[r2SCAN+rVV10] dried amorphous SiO2, with strained, exposed Si and 1.4 free OH per nm², O atom (in C5H7O2; bonded to C, and to Si of the surface; O-C 1.27 Å, O-surface Si 1.92 Å) of reacted acetylacetone (enol) (split into C5H7O2 (on Si) and H (on O)), coverage 0.69 per nm² (remark: one small patch, and a learned potential made the glass; the surface is metastable, as it has a lower form; other products may be lower): vertical offset Δz from the highest non-H atom of the pre-adsorption surface = -1.0 Å
[PBE0-D3(BJ)] the gas-phase reaction [Y(tBu)3]2 → 2 Y(tBu)3 (remark: not checked against measurements): ΔH_diss at 298 K = 181.2 kJ/mol, reaction entropy ΔS_r (298 K, 1 bar) = 248 J/(mol K)
[transition-state theory on r2SCAN+rVV10] non-crystalline Ga₂O₃, one He atom, at the bottleneck of one simulation cell, within a ring of 5 Ga and 5 O, centered 1.7 Å from the nearest atom of the unperturbed glass, shortest contact He···O 1.98 Å (remark: not checked against measurements; a learned potential made the glass; uncertain by an order of magnitude or more; a real film may be far more permeable): decimal logarithm of the permeability P (mol m⁻¹ s⁻¹ Pa⁻¹) of that simulation cell in the dilute-gas limit at 25 °C = -34.4, decimal logarithm of the permeability P (mol m⁻¹ s⁻¹ Pa⁻¹) of that simulation cell in the dilute-gas limit at 200 °C = -26.6, decimal logarithm of the permeability P (mol m⁻¹ s⁻¹ Pa⁻¹) of that simulation cell in the dilute-gas limit at 400 °C = -22.7
[r2SCAN meta-GGA] zircon-type HfSiO₄, La incorporated on the Hf sublattice, charge -1, atom: Hf with 8 O at 2.10 to 2.38 Å, 3.6 Å from the defect: Hf Bader charge q (ground state) = 2.73 e, defect-induced change in the Bader charge on hafnium = -0.01 e
[ωB97X-D3(BJ)] gaseous MoF4⁻, quartet, anion of: molybdenum tetrafluoride: distance between the central Mo atom and a coordinating F atom = 1.941 Å, F-Mo-F bond angle (min.) = 90 °, largest F–Mo–F bond angle = 180 °
[optB88-vdW on rev-vdW-DF2 geometries] hydroxylated α-Al2O3(0001), with 15.3 bridging OH per nm², ordered monolayer of the aminosilane C15H35NSi (O-H* + R-SiMe2(NMe2) → O-SiMe2R* + HNMe2, R = undecyl), 2.56 molecules per nm², 2 per cell (remark: not checked against measurements): per-molecule reaction energy ΔE_r (from the uncoated surface and gaseous reactant, ΔE_r < 0 favorable) = -1.51 eV
[r2SCAN+rVV10] hydroxylated monoclinic HfO2(-111), with 2.3 terminal OH and 2.3 bridging OH per nm², tetrakis(dimethylamido)hafnium adsorbed, 1.31 nm² cell (remark: not checked against measurements): energy of molecular adsorption, with negative values meaning bound = -3.12 eV
[optB88-vdW//r2SCAN+rVV10] clean W(110), reaction Mo(CO)6 → Mo(CO)5* + CO* at a full inhibitor layer of thiophene (bound by thiophene → C4H4S*; 2.7 per nm²), in-plane cell area 1.48 nm² (remark: not checked against measurements; the top may be a constrained point on the way into the layer): transition-state energy relative to the separated reactants = 0.21 eV, ΔE_TS, inhibited minus uninhibited surface, each at its best site = 4.71 eV
[transition-state theory on HSE06-D3(BJ)//r2SCAN+rVV10] amorphous Si₃N₄ surface with 4.3 NH₂ nm⁻² and 4.3 NH nm⁻², reaction [C5H7O2]* + Ru(dmbd)(CO)3 → [C5H7O2]Ru(dmbd)(CO)2* + CO (Ru(dmbd)(CO)3 = tricarbonyl(2,3-dimethylbutadiene)ruthenium) at a full inhibitor layer of acetylacetone (enol) (bound by Hacac + NH2* → C5H7O2* + NH3; 3.4 per nm²), supercell area 1.16 nm², p_gas = 10 Pa (remark: not checked against measurements; its edge-sharing tetrahedra may be unusually reactive; one patch of a glass that a learned potential made; the slab has a lower form; with estimated vibrations): activation energy from the local Arrhenius slope for gaseous product desorption at 250 °C = 0.21 eV, log10 of the first-order rate constant for desorption of the gaseous product in s⁻¹ at 250 °C = 10.6
[scalar-relativistic r2SCAN] isolated neutral Rb–Bi atom pair, lowest state found, head-on (180° c.m. scattering), c.m. energies (remark: not checked against measurements; lacks spin-orbit coupling, which matters here): closest-approach distance at 1 eV = 2.522 Å, closest-approach distance at 3 eV = 2.275 Å, closest-approach distance at 10 eV = 1.920 Å, closest-approach distance at 30 eV = 1.608 Å, closest-approach distance at 100 eV = 1.271 Å
[optB88-vdW//rev-vdW-DF2] adlayer of Me-amd on Al-terminated θ-CuAl2(001), 1.46 nm² cell, Me-amd: N,N'-dimethylacetamidinate (remark: not checked against measurements): ΔE_f per adsorbate at θ = 0.7 nm⁻² (ref. CH₄(g), NH₃(g), H₂(g)) = 2.18 eV, ΔE_f per adsorbate at θ = 1.4 nm⁻² (ref. CH₄(g), NH₃(g), H₂(g)) = 2.15 eV, ΔE_f per adsorbate at θ = 2.1 nm⁻² (ref. CH₄(g), NH₃(g), H₂(g)) = 2.18 eV, ΔE_f per adsorbate at θ = 2.7 nm⁻² (ref. CH₄(g), NH₃(g), H₂(g)) = 2.28 eV, ΔE_f per adsorbate at θ = 3.4 nm⁻² (ref. CH₄(g), NH₃(g), H₂(g)) = 2.50 eV
[ωB97M-V//ωB97X-D3(BJ)] gas-phase bond cleavage in VOBr₂⁻ yielding VBr₂ + O⁻ (remark: not checked against measurements; unsure, as CCSD(T) disagrees): 0 K dissociation energy = 7.12 eV
[transition-state theory on RPBE//r2SCAN+rVV10] hydrogen-passivated silicon (001) 2×1 surface having SB steps without rebonded edge atoms, reaction H* + H* → H2(g) (recombinative desorption) at two neighbouring atoms of a step's edge (Si-H and Ge-H), in-plane supercell area 4.73 nm² (remark: r2SCAN+rVV10 missed its lab check on barriers; a spin crossing wasn't calculated; a state with two lone dangling bonds may have a lower, spin-polarized form): lg(k/s⁻¹) at 400 °C = -0.4, lg(k/s⁻¹) at 600 °C = 3.0, lg(k/s⁻¹) at 800 °C = 5.1, lg(k/s⁻¹) at 1000 °C = 6.6
[harmonic transition-state theory on r2SCAN+rVV10//rev-vdW-DF2] CH₂CH* → C₂H₂* + H* on Ru(101̄1) (remark: the same calculation in rev-vdW-DF2 missed its lab check on barriers): lg(k_fwd/s⁻¹) at 200 °C = 12.9, lg(k_fwd/s⁻¹) at 300 °C = 12.9, lg(k_fwd/s⁻¹) at 400 °C = 12.9, log10 k_b (s⁻¹ per site, unit coverages) at 300 °C = 5.3
[ωB97M-V//ωB97X-D3(BJ)] gaseous RuI4, name: ruthenium tetraiodide: Ru 4d weight in the hole orbital created by vertical ionization = 52 %, I 5p weight in the hole orbital created by vertical ionization = 47 %, root-mean-square radius of the orbital emptied on vertical ionisation = 2.1 Å
[HSE06-D3(BJ)//r2SCAN+rVV10] unpassivated In₀.₅Ga₀.₅As(110) surface, etch step *InCl2 + Cl2(g) → *InCl2-Cl + Cl (on 1 As and 1 In) (Cl2 splitting its Cl-Cl bond; once the site has reacted with 2 Cl2), 1.46 nm² slab cell (remark: not checked against measurements; a surface atom is also pulled from its site; the alloy is an ordered stand-in; the reacting atom has left the lattice): reaction energy relative to the separated reactants = -1.70 eV
[B3LYP-D4/C-PCM] the third transition state in the aqueous cleavage of the Ga-As bond of Ga(OH)2(H2O)-AsH2 (a cluster model of GaAs) by HF, 3 further explicit waters, etchant at 1 mol/L, a path on which the metal first binds the new group; at this point: Ga-As breaks: length of the Ga–As bond to the leaving group = 3.048 Å, imaginary-mode frequency ν_i (magnitude) = 37 1/cm
[HSE06 on r2SCAN geometries] a-In–Ga–Zn–O with cation ratio In:Ga:Zn = 4:1:1, O atom (neighbours Ga at 1.91 Å (which has 3 O), In at 2.20 Å (6 O), In at 2.22 Å (5 O), In at 2.31 Å (6 O); 2.61 Å from the defect) at an O vacancy holding one H (charge -1; as H on metal; the missing O was bonded to 2 In and 1 Ga; nearest metals In at 1.7 Å, In at 1.8 Å, In at 2.1 Å, In at 3.0 Å and In at 3.6 Å) (remark: such values missed their lab check; a learned potential made the glass; it may ionize in a larger cell; metals trap two of the electrons, and in HSE06 such forms are almost never as stable as charge +1): C_Q (e²qQ/h) of ¹⁷O = -1.04 MHz, asymmetry parameter of the nuclear quadrupole interaction = 0.68
[r2SCAN meta-GGA] Gd-doped wurtzite GaN with Gd on 16.7% of cation sites, biaxially strained (+2%) (0001) film, single Ga₄₀Gd₈N₄₈ SQS, coherent polarization reversal through the layered hexagonal phase (remark: the same calculation in r2SCAN+rVV10 missed its lab check; real films switch at far lower fields): intrinsic coercive field from the maximum slope of the switching path, forward = 32.1 MV/cm, E_c,int from the path's maximum slope, backward direction = 32.2 MV/cm
[ωB97X-D3(BJ)] gaseous WCl5(SMe2)⁻, triplet, anion of: pentachloro(dimethyl sulfide)tungsten: zero-point vibrational energy = 2.309 eV
[B2GP-PLYP-D3(BJ)//ωB97X-D3(BJ)] ion-pair production in the gas phase (e + MoO₂Br → MoO₂⁺ + Br⁻ + e) (remark: not checked against measurements; spin-contaminated): E_th (thermochemical, 0 K) = 9.43 eV
[r2SCAN meta-GGA] amorphous InGaZnO4, O atom (bonded to 2 In, 1 Ga and 1 Zn; 3.01 Å from the defect) at an O vacancy holding one H (charge +1; as H on metal; the missing O was bonded to 2 In and 1 Zn; nearest metals In at 2.1 Å, In at 2.1 Å, Zn at 2.3 Å, Ga at 2.9 Å and Zn at 3.1 Å) (remark: such values missed their lab check; a learned potential made the glass; the structure isn't a minimum in HSE06; the sign means little, as η is near 1): C_Q (e²qQ/h) of ¹⁷O = -2.54 MHz, asymmetry parameter of the nuclear quadrupole interaction = 0.93
[r2SCAN meta-GGA] Cd transport along the Σ9 (221) symmetric [11̄0]-tilt grain boundary in face-centered cubic Cu (remark: this method missed its lab check; may depend on the cell's width): activation energy difference relative to bulk diffusion, along the easiest direction = -0.92 eV, E_a,gb(min) − E_a,bulk + ΔE_seg = -1.33 eV
[ωB97M-V//ωB97X-D3(BJ)] ionizing collision of an electron with a free SbO₂Cl molecule producing SbOCl + O⁺ + 2e (remark: not checked against measurements): E_th (thermochemical, 0 K) = 15.83 eV
[r2SCAN meta-GGA] amorphous In-Ga-Zn oxide (In:Ga:Zn = 10:1:1), O atom (bonded to 4 In; 2.66 Å from the defect) (the higher in shift of 2 such) at an O vacancy holding one H (charge -1; as H on metal; the missing O was bonded to 4 In; nearest metals In at 1.7 Å, In at 1.9 Å, In at 2.2 Å, In at 3.1 Å and In at 3.7 Å) (remark: not checked against measurements; a learned potential made the glass; it may ionize in a larger cell; metals trap two of the electrons, and in HSE06 such forms are almost never as stable as charge +1; without the cell's charged background, about 0.2 eV higher per unit of positive charge; with the core hole its sign may differ): initial-state chemical shift of the O 1s binding energy from its mean in the defect-free film = 0.34 eV, initial-state O 1s core-level shift (CLS) from the same atom's binding energy in the pristine structure = -0.18 eV
[rev-vdW-DF2] Rh(211) slab with an Al(CH₃) adsorbate layer, slab cell with a surface area of 1.07 nm² (remark: not checked against measurements; at best metastable in rev-vdW-DF2; a forced packing, past saturation): ΔE_f per adsorbate at 12.2 nm^-2 vs. Al(s), CH₄(g), H₂(g), mean = -0.90 eV
[r2SCAN meta-GGA] S substituting for Si at the coincidence interface of tetragonal WSi2(110) with Si-terminated 3C-SiC(111), one solute atom per 0.71 nm², matched at 4:9 surface cells, rotated by 0.2°, SiC strained by -1.7% and -2.5% (remark: not checked against measurements; an idealized interface, with no sites tried inside the SiC; includes a transfer of charge that parted faces wouldn't have): segregation energy at the SiC fracture surface relative to substitutional solute in bulk WSi₂ (negative if favourable) = -3.69 eV
[transition-state theory with Eckart tunneling on PBE0-D3(BJ)//ωB97X-D3(BJ)] insertion reaction SiHCl₃ + SiF₂ → SiHCl₂SiClF₂ in the gas phase (remark: the same calculation in ωB97M-V missed its lab check on rates; may be far slower at low pressure): log10 rate constant (cm3 molecule-1 s-1, 100 °C, high-P limit) = -21.2, log10 rate constant (cm3 molecule-1 s-1, 200 °C, high-P limit) = -19.8, log10 rate constant (cm3 molecule-1 s-1, 300 °C, high-P limit) = -18.9, log10 rate constant (cm3 molecule-1 s-1, 400 °C, high-P limit) = -18.2
[r2SCAN+rVV10] otherwise H-covered 4H-SiC(0001) with bilayer steps, reaction SiF4(g) → SiF3* + F* (dissociative adsorption) at two neighbouring atoms of a step's edge (bare C and bare C), 2.62 nm² cell (remark: this method missed its lab check on barriers; a barrierless path may exist; a spin crossing wasn't calculated): activation barrier relative to the adsorbed state = 1.38 eV, transition-state energy relative to the separated reactants = 1.15 eV, E_a,rev = 1.93 eV, overall activation energy, largest rise from any state to a later one = 1.38 eV
[LAK on r2SCAN geometries] a-In–Ga–Zn–O with cation ratio In:Ga:Zn = 1:3:2, O atom (bonded to 1 In and 2 Ga; 3.67 Å from the defect) at interstitial H (charge -1; as a hydroxyl; nearest metals Zn at 2.2 Å, Ga at 2.5 Å, Ga at 2.7 Å, In at 2.8 Å and Ga at 3.0 Å) (remark: such values missed their lab check; a learned potential made the glass; it may ionize in a larger cell; metals trap two of the electrons, and in HSE06 such forms are almost never as stable as charge +1; includes a lasting rearrangement of the glass): C_Q (e²qQ/h) of ¹⁷O = 5.24 MHz
[LC-ωPBE-D3(BJ)/SMD//B3LYP-D4] Si–N bond cleavage by aqueous HF₂⁻ in the silicon nitride cluster model SiF₃-N(SiH₃)₂, extra explicit waters: 3, etchant: 1 M, mechanism: associative, path: alternative to the lowest found (remark: this method missed its lab check; rough, as a constrained structure stands in for a saddle; ωB97M-V's Si-N barriers are far below those from measured etch rates): activation free energy at 25 °C (largest rise from the reactants or any earlier minimum) = 36.9 kJ/mol
[PBE0-D3(BJ)//ωB97X-D3(BJ)] gas-phase dissociative electron attachment e⁻ + SiHMe3 → SiMe3⁻ + H (remark: not checked against measurements): E_th (thermochemical, 0 K) = 3.08 eV